Calculated properties

bare Ru(0001) versus amorphous SiO2 with 4.1 OH per nm², initial uptake of (1-ethyl-1,4-cyclohexadiene)(ethylbenzene)ruthenium after the inhibitor butanal (100 Pa; a layer with a one-molecule gap in each cell wherever it stays), precursor at 10 Pa
functional: transition-state theory on rev-vdW-DF2//r²SCAN+rVV10 (no better than guessing on published processes)
remark: this method missed its lab check on sticking probabilities; first steps on ideal surfaces, not a film's selectivity; one patch of a glass that a learned potential made; the limits are for a further step that takes 1 s or no time; the reference surface relaxed to a lower form; the slab has a lower form; this approach missed its lab check on selectivity; uptake on Ru(0001) is rough; uptake on SiO2 is rough
lower estimate of log10 of the relative uptake rate, Ru(0001) vs. SiO₂, at T = 150 °C: -16.0
lower estimate of log10 of the relative uptake rate, Ru(0001) vs. SiO₂, at T = 250 °C: -12.7
lower estimate of log10 of the relative uptake rate, Ru(0001) vs. SiO₂, at T = 350 °C: -10.3
upper limit of log10(R_Ru(0001)/R_SiO₂) for uptake at 150 °C: -9.9
upper limit of log10(R_Ru(0001)/R_SiO₂) for uptake at 250 °C: -4.9
upper limit of log10(R_Ru(0001)/R_SiO₂) for uptake at 350 °C: -3.1